With DD-PBE0 on HSE06 geometries, we obtain for a pair made of vanadium on the Si site and Cl on the C site in 4H-carborundum (4H polytype, charge +2, spin 1, on the quasi-cubic site of C and the quasi-cubic site of Si, about C3v symmetry, nucleus: Cl with 3 Si at 2.29 Å and 1 V at 2.35 Å, part of the defect, 2.35 Å from the atom with the most spin) a ³⁵Cl quadrupole coupling constant of 5.09 MHz and a Voronoi spin population of the atom of 0.041 electrons.